Crystal & Theory & Result \\
\hline
neutral OV defect in 3C-SiC strained by (−1%, −1%, −1%) & VASP (PBE, k-mesh) & photon energy of the ZPL 1.154 eV; HR parameter S 1.46; radiative lifetime (τ$_{r}$) 56.2 ns; Stark dipole (z component) -1.06 D \\
hexagonal boron nitride containing substitutional carbon at B(-1,0), B(1,1), N(0,0) and N(1,0), oxygen at N(0,-1) and beryllium at B(0,-1) under a strain of (−1%, −1%) & ΔSCF with r2SCAN (spin-purified singlet) & photon energy of the ZPL 2.515 eV \\
OV⁰ with C at a back site in 3C-SiC strained by (−2%, −0.9%, −2%) & our DFT code (PBE) & photon energy of the ZPL 1.334 eV; HR parameter S 1.55; radiative lifetime (τ$_{r}$) 27.2 ns \\